When InAl2SbAs2 in Immm is calculated with HSE06 hybrid DFT, the volume per atom is 21.7 A^3/atom.
We ran r2SCAN meta-GGA on RuNi4Al5 in P4/mmm and found that its volume per atom is 12.1 A^3/atom.